formula	symmetry	case	functional	result
AlB₂P₂Sb	P3m1	P = 2.5 GPa	PBE	unit-cell parameter a 3.587 Å; unit-cell parameter c 8.950 Å; volumetric mass density 3.867 g/cm3; average nearest-neighbor distance 2.119 Å; minimum first-shell coordination distance d_min of P 1.955 Å; distance from phosphorus to the furthest atom in its first coordination sphere 2.369 Å
PbSiCSn	P3m1	on the lattice of GeSiCSn	rev-vdW-DF2	density of states within about 0.4 eV of the Fermi energy 0.364 states/eV per atom